(100) VRh2Ga surface [I4/mmm], 5.9 Å film by SOGGA => magnetic moment per atom 0.33 μB/atom
CmAs [Fm-3m], (001) surface, 14.5 Å film by DFT-HSE06 => magnetic moment per atom 3.50 μB/atom
FeCo5, (010) film, about 10 Å thick, with Pt for the outermost Co by DFT-HSE06 => magnetic moment per atom 1.56 μB/atom
(010) Cr3Pd7 surface [C2/m], 7.7 Å film by DFT-r2SCAN (remark: not the ground state) => magnetic moment per atom 1.14 μB/atom
(010) ordered MnP0.5As0.5 surface [Pmn21], 10.6 Å film by DFT-r2SCAN => magnetic moment per atom 1.24 μB/atom
Rh4CoAl5 [P4/mmm] by MS-PBEl => magnetic moment per atom 0.05 μB/atom
(110) MnRhNiGa surface [F-43m], 4.2 Å film by DFT-r2SCAN => magnetic moment per atom 1.18 μB/atom
TiTaMnIr [F-43m], (110) surface, 4.3 Å film by DFT-PBEsol => magnetic moment per atom 0.00 μB/atom